Calculated properties

PET-OMAD-S (machine-learned potential) run on B20 AlPt, (001) surface, 9.8 Å thin film finished: surface energy σ = 1.56 J/m²
DFT-LDA run on rutile germanium dioxide, (101) surface, 7.2 Å thin film finished: mean NN distance = 1.827 Å, slab thickness between the outermost nuclei = 6.375 Å, minimum nearest-neighbour distance = 1.776 Å